First-principles data

At the PBEsol+DMFT level, MnCdSe2 in P-3m1 (3 + 3 superlattice) (remark: not the ground state) shows a largest lasting moment of a d shell in the paramagnet of 4.725 μB and a largest instantaneous moment of a d shell of 4.754 μB. At the PBEsol+DMFT level, hexagonal La2NiCuAs2 in #187 shows a largest lasting moment of a d shell in the paramagnet of 0.059 μB, a largest instantaneous moment of a d shell of 0.997 μB and a mass enhancement of the quasiparticles of 1.083. According to PBEsol+DMFT, monoclinic Ti2WAl2Ga in #12 has a largest lasting moment of a d shell in the paramagnet of 0.196 μB, a largest instantaneous moment of a d shell of 1.607 μB and a mass enhancement of the quasiparticles of 1.175. At the PBEsol+DMFT level, VSeS in P3m1 (3 + 3 superlattice) shows a largest lasting moment of a d shell in the paramagnet of 0.498 μB, a largest instantaneous moment of a d shell of 1.906 μB and a mass enhancement of the quasiparticles of 1.463. At the PBEsol+DMFT level, MoP in Pnma shows a largest lasting moment of a d shell in the paramagnet of 0.091 μB, a largest instantaneous moment of a d shell of 1.739 μB and a mass enhancement of the quasiparticles of 1.121. At the PBEsol+DMFT level, rhombohedral NbWS4 in #166 (1 + 1 superlattice) shows a largest lasting moment of a d shell in the paramagnet of 0.115 μB, a largest instantaneous moment of a d shell of 1.669 μB and a mass enhancement of the quasiparticles of 1.051. At the PBEsol+DMFT level, Y4Ru2Zn2BC in Pmma (2 + 2 superlattice) shows a largest lasting moment of a d shell in the paramagnet of 0.080 μB, a largest instantaneous moment of a d shell of 1.519 μB and a mass enhancement of the quasiparticles of 1.041. At the PBEsol+DMFT level, tetragonal Ti4Fe2IrRh in #129 (2 + 2 superlattice) shows a largest lasting moment of a d shell in the paramagnet of 0.840 μB, a largest instantaneous moment of a d shell of 1.853 μB and a mass enhancement of the quasiparticles of 1.696. According to PBEsol+DMFT, tetragonal Ti2CrWMn2 in #99 (1 + 1 superlattice) has a largest lasting moment of a d shell in the paramagnet of 0.178 μB, a largest instantaneous moment of a d shell of 2.045 μB and a mass enhancement of the quasiparticles of 1.218. At the PBEsol+DMFT level, tetragonal Rb2MnBr2Cl2 in #139 (1 + 1 superlattice) (remark: not the ground state) shows a largest lasting moment of a d shell in the paramagnet of 4.847 μB and a largest instantaneous moment of a d shell of 4.862 μB. At the PBEsol+DMFT level, tetragonal Fe6Al2N in #123 shows a largest lasting moment of a d shell in the paramagnet of 1.585 μB, a largest instantaneous moment of a d shell of 2.213 μB and a mass enhancement of the quasiparticles of 3.150. At the PBEsol+DMFT level, Mn2AlGa in P4/mmm shows a largest lasting moment of a d shell in the paramagnet of 2.377 μB and a largest instantaneous moment of a d shell of 2.845 μB.